First-principles data

When the elementary step SiFCH3* + * → SiCH3* + F* on Ir(111) is calculated with harmonic transition-state theory on optB88-vdW//rev-vdW-DF2 (remark: the same calculation in rev-vdW-DF2 missed its lab check on barriers), the log10(k1/s⁻¹), forward step, T = 200 °C is 1.2, the log10(k1/s⁻¹), forward step, T = 300 °C is 3.3, the log10(k1/s⁻¹), forward step, T = 400 °C is 4.7 and the log10 of the reverse rate constant in s⁻¹ at 300 °C, per site at unit coverages is 12.8.
When the reaction Mo(CH2CHCH2)Cp(CO)2* → Mo(CH2CHCH)Cp(CO)2* + H* on Mo(110) precovered with 4.6 H per nm² (1.75 nm² cell) is calculated with harmonic transition-state theory on r²SCAN+rVV10//rev-vdW-DF2 (remark: the same calculation in rev-vdW-DF2 missed its lab check on clean surfaces' barriers; a bond is so stretched that an adsorbate may be little more than its pieces; an adsorbed state may be short-lived; may be too fast, as any rise to the separated fragments isn't counted), the log10(k1/s⁻¹), forward step, T = 200 °C is 8.0, the log10(k1/s⁻¹), forward step, T = 300 °C is 8.9 and the log10(k1/s⁻¹), forward step, T = 400 °C is 9.5.
When the reaction Zn(hfac)* → Zn* + hfac* on Ru(0001) (hfac: hexafluoroacetylacetonate) is calculated with harmonic transition-state theory on rev-vdW-DF2 (remark: this method missed its lab check on barriers; the saddle has no imaginary mode on a rigid slab; an earlier saddle may be higher), the log10(k1/s⁻¹), forward step, T = 200 °C is 11.9, the log10(k1/s⁻¹), forward step, T = 300 °C is 12.1, the log10(k1/s⁻¹), forward step, T = 400 °C is 12.2 and the log10 of the reverse rate constant in s⁻¹ at 300 °C, per site at unit coverages is 10.6.
We ran harmonic transition-state theory on r²SCAN+rVV10//rev-vdW-DF2 on the step in which adsorbed CH3CO and adsorbed O react to give adsorbed CH2CO and adsorbed OH on W(110) (remark: the same calculation in rev-vdW-DF2 missed its lab check on barriers) and found that its log₁₀(k1/s⁻¹), forward step, per site with θ = 1 for each adsorbed reactant, T = 200 °C is -2.8, its log₁₀(k1/s⁻¹), forward step, per site with θ = 1 for each adsorbed reactant, T = 300 °C is -0.2, its log₁₀(k1/s⁻¹), forward step, per site with θ = 1 for each adsorbed reactant, T = 400 °C is 1.7 and its log10 of the reverse rate constant in s⁻¹ at 300 °C, per site at unit coverages is 9.6.
We ran harmonic transition-state theory on optB88-vdW//rev-vdW-DF2 on the elementary step SiHCH3* + * → SiCH3* + H* on Cu(111) (remark: the same calculation in rev-vdW-DF2 missed its lab check on barriers) and found that its log10(k1/s⁻¹), forward step, T = 200 °C is 11.2, its log10(k1/s⁻¹), forward step, T = 300 °C is 11.6, its log10(k1/s⁻¹), forward step, T = 400 °C is 11.8 and its log10 of the reverse rate constant in s⁻¹ at 300 °C, per site at unit coverages is 10.7.
We ran harmonic transition-state theory on rev-vdW-DF2 on the reaction Me-amd* → CH3CNCH3* + CH3N* on Si-terminated MnP-type RhSi(011) (axes b < a < c) (Me-amd: N,N'-dimethylacetamidinate) (remark: this method missed its lab check on barriers) and found that its log10(k1/s⁻¹), forward step, T = 200 °C is 2.3, its log10(k1/s⁻¹), forward step, T = 300 °C is 4.2, its log10(k1/s⁻¹), forward step, T = 400 °C is 5.5 and its log10 of the reverse rate constant in s⁻¹ at 300 °C, per site at unit coverages is 10.9.
When *CCCC(CF)O → *CCCC(C)O + *F on theta-CuAl2(001) (Al-terminated) is calculated with harmonic transition-state theory on optB88-vdW//rev-vdW-DF2 (remark: the same calculation in rev-vdW-DF2 missed its lab check on barriers; the surface itself rearranges), the log10(k1/s⁻¹), forward step, T = 200 °C is 13.0, the log10(k1/s⁻¹), forward step, T = 300 °C is 13.1, the log10(k1/s⁻¹), forward step, T = 400 °C is 13.1 and the log10 of the reverse rate constant in s⁻¹ at 300 °C, per site at unit coverages is -6.7.
When the reaction RhCl(PF3)2* → Rh(PF3)2* + Cl* on Rh(111) precovered with 5.1 H per nm² (1.57 nm² cell) is calculated with harmonic transition-state theory on r²SCAN+rVV10//rev-vdW-DF2 (remark: the same calculation in rev-vdW-DF2 missed its lab check on clean surfaces' barriers; it may split as it lands; the slab's lower magnetic state isn't used; may be too fast, as any rise to the separated fragments isn't counted), the log10(k1/s⁻¹), forward step, T = 200 °C is 10.4, the log10(k1/s⁻¹), forward step, T = 300 °C is 10.9 and the log10(k1/s⁻¹), forward step, T = 400 °C is 11.2.
When cleavage of chlorine from surface-bound CoCl2, with CoCl and Cl both staying adsorbed, on CoSi2(111) terminated by silicon is calculated with harmonic transition-state theory on rev-vdW-DF2 (remark: this method missed its lab check on barriers), the log10(k1/s⁻¹), forward step, T = 200 °C is 10.2, the log10(k1/s⁻¹), forward step, T = 300 °C is 10.6, the log10(k1/s⁻¹), forward step, T = 400 °C is 10.9, the log10 of the reverse rate constant in s⁻¹ at 300 °C, per site at unit coverages is 10.2 and the log10 of the fraction of gas-phase collisions with the surface that lead to reaction at 300 °C is 0.0.
When the surface reaction SiFN(CH3)2_ads → N(CH3)2_ads + SiF_ads on tetragonal MoSi2(112), Si termination is calculated with harmonic transition-state theory on r²SCAN+rVV10//rev-vdW-DF2 (remark: the same calculation in rev-vdW-DF2 missed its lab check on barriers; the surface itself rearranges), the log10(k1/s⁻¹), forward step, T = 200 °C is 11.8, the log10(k1/s⁻¹), forward step, T = 300 °C is 12.0, the log10(k1/s⁻¹), forward step, T = 400 °C is 12.2 and the log10 of the reverse rate constant in s⁻¹ at 300 °C, per site at unit coverages is 11.6.
When the step acac → CH3C(O)CHC(CH2)O + H with all species adsorbed on cobalt (0001) (acac: acetylacetonate) is calculated with harmonic transition-state theory on RPBE//rev-vdW-DF2, the log10(k1/s⁻¹), forward step, T = 200 °C is 3.9, the log10(k1/s⁻¹), forward step, T = 300 °C is 5.6, the log10(k1/s⁻¹), forward step, T = 400 °C is 6.8 and the log10 of the reverse rate constant in s⁻¹ at 300 °C, per site at unit coverages is 6.0.
When the breakup of surface-bound SiCl2I into surface-bound SiClI and Cl fragments on (021)-oriented, Si-terminated C49 TiSi2 (crystal axes chosen so that a < c < b) is calculated with harmonic transition-state theory on rev-vdW-DF2 (remark: this method missed its lab check on barriers; the surface itself rearranges; a bond is so stretched that an adsorbate may be little more than its pieces; the barrier may be far too high, as the path may not begin at the reactant's lowest pose), the log10(k1/s⁻¹), forward step, T = 200 °C is 6.9, the log10(k1/s⁻¹), forward step, T = 300 °C is 8.0 and the log10(k1/s⁻¹), forward step, T = 400 °C is 8.7.
When SiBr3CH3* dissociation to SiBr3* + CH3* on NbSi2(10-12)-Si is calculated with harmonic transition-state theory on optB88-vdW//rev-vdW-DF2 (remark: the same calculation in rev-vdW-DF2 missed its lab check on barriers; only an estimate, as no saddle converged; further bonds break past the saddle), the log10(k1/s⁻¹), forward step, T = 200 °C is -0.9, the log10(k1/s⁻¹), forward step, T = 300 °C is 1.5, the log10(k1/s⁻¹), forward step, T = 400 °C is 3.2, the log10 of the reverse rate constant in s⁻¹ at 300 °C, per site at unit coverages is -4.8 and the log10 of the fraction of gas-phase collisions with the surface that lead to reaction at 300 °C is -10.9.
We ran harmonic transition-state theory on rev-vdW-DF2 on bond scission in CNH* to give NH* and a carbon adatom on the Al-terminated (110) facet of γ-TiAl (remark: this method missed its lab check on barriers) and found that its log10(k1/s⁻¹), forward step, T = 200 °C is 6.3, its log10(k1/s⁻¹), forward step, T = 300 °C is 7.5, its log10(k1/s⁻¹), forward step, T = 400 °C is 8.3 and its log10 of the reverse rate constant in s⁻¹ at 300 °C, per site at unit coverages is -1.6.
We ran harmonic transition-state theory on r²SCAN+rVV10//rev-vdW-DF2 on the reaction IrCl3* + SiH3* → IrCl2* + SiH3Cl* on Si-terminated IrSi(011) (axes b < a < c) (remark: the same calculation in rev-vdW-DF2 missed its lab check on barriers; a bond is so stretched that an adsorbate may be little more than its pieces; the path may rise further; the path may not begin at the reactant's pose; only an estimate, as no saddle converged) and found that its log₁₀(k1/s⁻¹), forward step, per site with θ = 1 for each adsorbed reactant, T = 200 °C is 4.8, its log₁₀(k1/s⁻¹), forward step, per site with θ = 1 for each adsorbed reactant, T = 300 °C is 6.7 and its log₁₀(k1/s⁻¹), forward step, per site with θ = 1 for each adsorbed reactant, T = 400 °C is 8.0.
We ran harmonic transition-state theory on rev-vdW-DF2 on the surface reaction cyclo[CCCHCHCH]* → CCHCHCHC* on an Al3Ti(110) surface terminated by Al (remark: this method missed its lab check on barriers) and found that its log10(k1/s⁻¹), forward step, T = 200 °C is 7.5, its log10(k1/s⁻¹), forward step, T = 300 °C is 8.5, its log10(k1/s⁻¹), forward step, T = 400 °C is 9.2 and its log₁₀ of the backward rate constant kb (s⁻¹) at 300 °C is 11.3.
We ran harmonic transition-state theory on r²SCAN+rVV10//rev-vdW-DF2 on the reaction MoCl4* → MoCl3* + Cl* on Mo/N-terminated β-Mo2N(001) (remark: the same calculation in rev-vdW-DF2 missed its lab check on barriers; may include the slab's own magnetism; it probably has a faster way to split) and found that its log10(k1/s⁻¹), forward step, T = 200 °C is 3.0, its log10(k1/s⁻¹), forward step, T = 300 °C is 4.7 and its log10(k1/s⁻¹), forward step, T = 400 °C is 5.9.
We ran harmonic transition-state theory on optB88-vdW//rev-vdW-DF2 on cleavage of hydrogen from surface-bound CH3CH(CH2)CH3, with CH3C(CH2)CH3 and H both staying adsorbed, on Al3Ta(110) terminated by aluminum (remark: the same calculation in rev-vdW-DF2 missed its lab check on barriers) and found that its log10(k1/s⁻¹), forward step, T = 200 °C is 4.3, its log10(k1/s⁻¹), forward step, T = 300 °C is 5.9, its log10(k1/s⁻¹), forward step, T = 400 °C is 7.0 and its log10 of the reverse rate constant in s⁻¹ at 300 °C, per site at unit coverages is 10.3.